Within SCAN0, AgZn2InSe4 [I-42m] (-3% biaxial strain in the (001) plane) is found to have a volume per atom of 24.3 Å3/atom.